Within DFT (PBEsol), MgZnO2 [P4/mmm] (+1.2% biaxial strain in the (001) plane) is found to have a harmonic mean of the directional hole effective masses of 0.742 m0, an arithmetic mean of the Voigt and Reuss shear moduli of 91.57 GPa, a Hill-averaged Young's modulus of 231.4 GPa, a C11 of 281.5 GPa and a C12 of 66.92 GPa.
ZrSnS4 [I-4] was studied in DFT (PBE) (remark: doubtful: it relaxed to a cell whose proportions differ from the given one's by over 8%), where its harmonic mean of the directional hole effective masses equals 1.590 m0.